DFT-r2SCAN gives a Si dopant on a B site in cubic boron nitride a minimum Si–N interatomic distance in charge state +1 of 1.67 Å and a Si dopant offset from the lattice site at q = +1 of 0.00 Å.
PBEsol (partly with r2SCAN force constants) + T-matrix and Boltzmann transport predicts that a Ni dopant on a Si site in zinc blende Ge0.5Si0.5 (ordered structure, neutral charge state) (remark: the same calculation in r2SCAN missed its lab check; rough, as it's largely extrapolated to long waves; rough, as its electronic state depends on the k-points; the real, disordered material conducts heat much less well; the force constants are rough; sensitive to a small gap between the defect's levels) has a kL (300 K, defect conc. 1e21 cm⁻³) of 5.85 W/m·K.
r2SCAN+rVV10 with PBEsol's Born charges and ε∞ gives rutile TiO2 with 1 Sc for Ti and 1 P for Ti in 8 formula units (lowest arrangement found, stress-free, space group Cm, the ideal rutile cell's axes a ≤ b, single domain at 0 K and fixed strain) (remark: this method missed its lab check; the cell is polar, so this may be a frozen ferroelectric's response; undoped rutile TiO2 comes out much too soft) a dielectric constant along b between fields of ±1 MV/cm of 109, a P_ind along b (E = 1 MV/cm, stiffer sense) of 7.96 μC/cm2, a stored energy density ∫E dP from 0 to 1 MV/cm along b, on the stiffer side of the P–E curve of 3.76 J/cm³, a field-induced polarization at 1 MV/cm along b in the softer sense of 11.09 μC/cm2 and a stored energy density U under an electric field of 1 MV/cm in the more polarizable sense along b of 5.58 J/cm³.
B3LYP-D4/C-PCM with no outer waters gives aqueous [MnF5]²⁻ (square pyramidal, quintet) a ZPE of 22.6 kJ mol⁻¹, a harmonic Mn–ligand symmetric stretching frequency of 512 cm-1 and a number of atoms coordinated to Mn of 5.
TASK gives a Si dangling bond (backed by three Si, a centre of the Pb family) near the interface of SiO2 on Si(110) (0.8 Å into the Si from interface 2) (remark: one site in one model; shallow levels aren't counted) a stable charge state throughout the Si band gap of 0.00 e.
HSE06 on r2SCAN geometries gives a Ga atom (bonded to 4 O; 3.10 Å from the defect) at interstitial H (charge +1; as a hydroxyl; nearest metals Ga at 2.2 Å, Zn at 2.3 Å, Zn at 2.4 Å, In at 3.1 Å and Ga at 3.1 Å) in underdense amorphous InGaZnO4 of density 4.75 g/cm³ (remark: such values missed their lab check; a learned potential made the glass; includes a lasting rearrangement of the glass; the sign means little, as η is near 1) a C_Q(⁷¹Ga) of 15.0 MHz.
rev-vdW-DF2 gives the decomposition of adsorbed cyclo[CH(SiCl2)CHCHCHCH] to adsorbed cyclo[CH(SiCl)CHCHCHCH] and adsorbed Cl on Si-terminated IrSi(011) (cell axes b < a < c) a dTS(Si-Cl), breaking bond of 2.85 Å, an abs(ν_imag) at the TS, rigid slab of 58 cm-1, a net Bader charge on the adsorbate in the activated complex of -1.18 e and a zero-point energy contribution to the forward activation barrier of -0.03 eV.
r2SCAN+rVV10 with PBEsol's Born charges and ε∞ gives rutile TiO2 with 1 Al for Ti and 1 interstitial Li in 8 formula units (lowest arrangement found, stress-free, space group P1, the ideal rutile cell's axes a ≤ b, single domain at 0 K and fixed strain) (remark: this method missed its lab check; the cell is polar, so this may be a frozen ferroelectric's response; undoped rutile TiO2 comes out much too soft) an effective dielectric constant along the c axis over a ±1 MV/cm field range of 100, a field-induced polarisation along c at 1 MV/cm, stiffer sense of 8.42 μC/cm2, a stored energy density at 1 MV/cm along c (stiffer field polarity) of 4.10 J/cm³, a P_ind (1 MV/cm, c axis, softer polarity) of 9.10 μC/cm2 and an ESD at 1 MV/cm (along c, softer polarity) of 4.58 J/cm³.
HSE06-D3(BJ)//r2SCAN+rVV10 predicts that the reaction Hf* + CH3CN(g) → Hf(CH3CN)* at a top Hf atom (originally bonded to 6 F) on (100)-oriented HfF4 surface (surface area of 1.52 nm² per cell) (remark: not checked against measurements) has an energy change on ligand uptake of -1.62 eV.
PBEsol + Boltzmann transport with a constant mean free path gives hexagonal Pb2K in P63/mmc (DFT-r2SCAN optimised crystal structure) (remark: the same calculation in r2SCAN missed its lab check) an apparent carrier concentration from the magnitude of the mean Hall coefficient at 295 K of 5.00 ×10²² cm⁻³ and a Hall mobility μH at 295 K per nanometer of mean free path of 0.558 cm²/Vs.
DFT-PBEsol predicts that a H dopant on a C site in 3C-silicon carbide in F-43m (+1 charge state, H relaxes to an interstitial-like position next to the vacated site) (remark: from a small supercell, whose images affect the defect strongly) has an on-site IFC of H (softest axis) of 2.4 eV/Å², an on-site IFC of H (intermediate axis) of 2.9 eV/Å² and an on-site force constant of H along the stiffest direction of 8.1 eV/Å².
HSE06 on r2SCAN geometries gives an In atom (neighbours O at 2.14, 2.16, 2.18, 2.19, 2.27 and 2.28 Å; nearest metal Zn at 3.24 Å; 4.91 Å from the defect) at an O vacancy (charge +1; the missing O was bonded to 3 In; nearest metals In at 2.1 Å, In at 2.3 Å, In at 3.0 Å, Zn at 3.4 Å and Zn at 3.4 Å) in amorphous In-Ga-Zn-O (In:Ga:Zn = 3:1:2) (remark: not checked against measurements; a learned potential made the glass; it may ionize in a larger cell; this method's Ga and In couplings were 30 to 70% too small in two measured radicals; the isotropic part lacks core polarization; this form is never the stable one in HSE06) a ¹¹⁵In Fermi contact hyperfine coupling of 96.0 MHz, a weakest principal hyperfine coupling to the indium-115 nucleus of 94.0 MHz, an intermediate-magnitude principal value of the ¹¹⁵In hyperfine tensor of 95.0 MHz and a principal value of A(¹¹⁵In) with the largest magnitude of 100 MHz.
DFT-HSE06 gives a S dopant on an O site in cubic STO a minimum S–O interatomic distance in charge state +4 of 1.57 Å, a S dopant offset from the lattice site at q = +4 of 0.11 Å, a minimum S–Ti interatomic distance in charge state 0 of 2.25 Å and a S dopant offset from the lattice site at q = 0 of 0.21 Å.
LAK predicts that orthorhombic scandium digermanide in Cmcm (DFT-r2SCAN optimised structure, c0 < a0 < b0) has a ballistic conductance per unit area across the (111) plane of 0.620 ×10¹⁵ S/m².
DFT-PBEsol gives polar orthorhombic (Pca2_1) Hf0.5Zr0.5O2, Al on 3.12% of cation sites, Ga on 3.12% of cation sites, compensating O vacancies on 1.56% of O sites (zero external stress, one Hf15Zr15AlGaO63 SQS supercell, one domain, index 1 for the long axis and 3 for the polar axis, pointing along P relative to fluorite) (remark: not checked against measurements) a piezoelectric strain constant d33 of -2.4 pm/V, a piezoelectric strain constant d31 of -4.9 pm/V, a piezoelectric strain constant d32 of -2.2 pm/V, a piezoelectric strain constant d15 of -7.6 pm/V, a piezoelectric strain constant d24 of 18.4 pm/V and a film piezoelectric modulus d33,f under substrate clamping, along c of -4.37 pm/V.
ωB97M-V//ωB97X-D3(BJ) predicts that gaseous Al(OH) (name: hydroxoaluminium) has an Al 3s character of the vertically ionized orbital of 79 %, an Al 3p character of the vertically ionized orbital of 11 % and a r_rms of the orbital vacated on vertical ionisation of 1.6 Å.